Computed values

At the PBEsol+SOC level, intermetallic TiZnSn in P63/mmc, hexagonal shows a density of electronic states g(E) within roughly 0.2 eV on either side of the Fermi level of 0.855 states/eV per atom, a largest atomic spin magnetic moment of 0.598 μB and a largest orbital moment magnitude on any atom of 0.008 μB.
According to hybrid DFT (HSE06), the nickel rhodium telluride NiRhTe in F-43m, cubic has a density of electronic states g(E) within roughly 0.2 eV on either side of the Fermi level of 0.700 states/eV per atom and an average Fermi velocity of 6.158 10⁵ m/s.